Q: What does r2SCAN, without spin-orbit coupling, over all directions give for Sr2Sb2O7 (Imma)?
A: The mean electron effective mass is 0.34 m_e.